According to r2SCAN+U+rVV10, MoKCs2Br6 in Fm-3m has an occupation n_5p per Cs atom of 6.0, a normalized first moment of the occupied Cs 5p projected density of states about the VBM of -6.98 eV, an occupation n_3p per K atom of 6.0, a normalized first moment of the occupied K 3p projected density of states about the VBM of -12.16 eV, an occupation n_4d per Mo atom of 4.6 and a normalized first moment of the occupied Mo 4d projected density of states about the VBM of -2.37 eV. According to r2SCAN meta-GGA, CaLa2Pd4Ga2 in C2/m has an occupation n_4s per Ga atom of 1.3, an EF-referenced center of mass of the occupied Ga 4s partial DOS of -6.59 eV, an occupation n_4p per Ga atom of 2.3 and an EF-referenced center of mass of the occupied Ga 4p partial DOS of -2.46 eV. According to r2SCAN meta-GGA, InZrPd2 in P63/mmc has an occupation n_5p per In atom of 2.3 and an EF-referenced center of mass of the occupied In 5p partial DOS of -2.84 eV. According to r2SCAN+rVV10, MnK2Se2 in Ibam has an occupation n_3p per K atom of 6.0, a normalized first moment of the occupied K 3p projected density of states about the VBM of -13.67 eV, an occupation n_3d per Mn atom of 5.4, a normalized first moment of the occupied Mn 3d projected density of states about the VBM of -2.24 eV, an occupation n_4p per Se atom of 5.2 and a normalized first moment of the occupied Se 4p projected density of states about the VBM of -1.72 eV. At the r2SCAN meta-GGA level, BiSc6O12 in R-3 shows an occupation n_6s per Bi atom of 0.9, an EF-referenced center of mass of the occupied Bi 6s partial DOS of -8.41 eV, an occupation n_6p per Bi atom of 1.1, an EF-referenced center of mass of the occupied Bi 6p partial DOS of -3.98 eV, an occupation n_3d per Sc atom of 1.2 and an EF-referenced center of mass of the occupied Sc 3d partial DOS of -2.26 eV. According to r2SCAN meta-GGA, IrCuS2 in P1 has an occupation n_3d per Cu atom of 9.7, a normalized first moment of the occupied Cu 3d projected density of states about the VBM of -2.50 eV, an occupation n_5d per Ir atom of 7.6, a normalized first moment of the occupied Ir 5d projected density of states about the VBM of -3.23 eV, an occupation n_3p per S atom of 4.5 and a normalized first moment of the occupied S 3p projected density of states about the VBM of -4.95 eV. According to r2SCAN meta-GGA, BaTeO3 in Pnma has an occupation n_2p per O atom of 5.1 and a normalized first moment of the occupied O 2p projected density of states about the VBM of -2.10 eV. According to r2SCAN meta-GGA, Mg2Rh5Ge in Pbam has an occupation n_4d per Rh atom of 8.5, an EF-referenced center of mass of the occupied Rh 4d partial DOS of -2.35 eV, an occupation n_4s per Ge atom of 1.4, an EF-referenced center of mass of the occupied Ge 4s partial DOS of -9.54 eV, an occupation n_4p per Ge atom of 2.8 and an EF-referenced center of mass of the occupied Ge 4p partial DOS of -4.20 eV. According to r2SCAN meta-GGA, Ru2CoY3 in P4/mmm has an occupation n_4d per Y atom of 2.1, an EF-referenced center of mass of the occupied Y 4d partial DOS of -1.71 eV, an occupation n_3d per Co atom of 7.8, an EF-referenced center of mass of the occupied Co 3d partial DOS of -1.45 eV, an occupation n_4d per Ru atom of 7.5 and an EF-referenced center of mass of the occupied Ru 4d partial DOS of -1.42 eV. According to r2SCAN meta-GGA, RaAl2As2O7 in R32 has an occupation n_2p per O atom of 5.1 and a normalized first moment of the occupied O 2p projected density of states about the VBM of -2.67 eV. According to r2SCAN meta-GGA, InZn2SbO6 in R3 has an occupation n_5s per Sb atom of 0.7, a normalized first moment of the occupied Sb 5s projected density of states about the VBM of -7.97 eV, an occupation n_5p per Sb atom of 1.1, a normalized first moment of the occupied Sb 5p projected density of states about the VBM of -4.60 eV, an occupation n_2p per O atom of 5.1 and a normalized first moment of the occupied O 2p projected density of states about the VBM of -2.47 eV. According to r2SCAN meta-GGA, Mg3In2Ga4 in C2/c has an occupation n_5s per In atom of 1.4, an EF-referenced center of mass of the occupied In 5s partial DOS of -4.91 eV, an occupation n_5p per In atom of 2.2, an EF-referenced center of mass of the occupied In 5p partial DOS of -3.46 eV, an occupation n_4s per Ga atom of 1.4 and an EF-referenced center of mass of the occupied Ga 4s partial DOS of -5.77 eV.